{"formula": "PdNi2Sn4", "sg": "R-3m", "case": "neutral Sn-on-Pd antisite, 28-atom cell, from the pure elements", "xc": "DFT (PBEsol)", "remark": "doubtful", "formation energy [eV]": 1.38}
{"formula": "niobium aluminum boride Nb7AlB6", "sg": "P-1, triclinic", "case": "two solute atoms far from each other", "xc": "DFT (r2SCAN)", "remark": "doubtful: the cell, or its vacuum, may be too small for this result", "interaction energy of the pair (negative for attraction) [eV]": -0.289}
{"formula": "intermetallic ZrRhGa", "sg": "P-62m, hexagonal", "case": "(10-10) surface, 6.2 Å thick layer", "xc": "DFT (r2SCAN)", "density of states within about 0.2 eV of the Fermi level [states/eV per atom]": 0.986}
{"formula": "In2Al5GaP6Sb2", "sg": "Pm", "xc": "DFT (PBEsol)", "hole mass (harmonic mean over directions) [m_e]": 0.219, "energy of mixing from InAl3P3Sb and InGa3P3Sb in the R3m structure [meV/atom]": -11.86}
{"formula": "intermetallic Mg2Pt3Pd2", "sg": "C2/m, monoclinic", "xc": "MGGAC", "density of states within about 0.4 eV of the Fermi level [states/eV per atom]": 0.558}
{"formula": "monazite-type SrSeO4", "case": "(001) surface, 3.5 Å thick layer", "xc": "DFT (r2SCAN)", "surface energy [J/m²]": 0.42}
{"formula": "intermetallic MoRhCo2", "sg": "P3m1, trigonal", "case": "(11-20) surface, 8.0 Å thick layer", "xc": "SevenNet-l3i5 (machine-learned potential)", "surface energy [J/m²]": 2.02}
{"formula": "intermetallic HfNbMn2", "sg": "Fm-3m, cubic", "case": "(110) surface, 4.3 Å thick layer", "xc": "optB88-vdW", "net magnetic moment [μB per atom]": 0.70}
{"formula": "InAlBSb3", "sg": "Cm, monoclinic", "case": "(010) surface, 4.2 Å thick layer", "xc": "DFT (PBEsol)", "electron affinity [eV]": 3.81}
{"formula": "uranium germanide UGe3", "sg": "Pm-3m, cubic", "case": "(111) surface, 4.8 Å thick layer", "xc": "r2SCAN+SOC", "surface energy [J/m²]": 1.28}
{"formula": "zirconium titanium tin selenide ZrTiSn2Se8", "sg": "P3m1, trigonal", "case": "neutral vacancy on the selenium sublattice (V_Se) (site 8 of 8), vs. pure elements, 48 atoms/cell", "xc": "r2SCAN+D3(BJ)", "formation energy [eV]": 3.69}
{"formula": "Ni15Sn4Sb", "sg": "P4/mmm", "xc": "DFT (r2SCAN)", "remark": "doubtful: the average over energy may be far from the value at the Fermi level itself, and can even change the other way", "density of states within about 0.4 eV of the Fermi level [states/eV per atom]": 0.636}